With r²SCAN+U, we obtain for Eu(H$_{2}$PO$_{4}$)$_{2}$·H$_{2}$O [P$\bar{1}$] a ⟨μ$_{spin}$(Eu)⟩ including induced moments of 7 μ_B.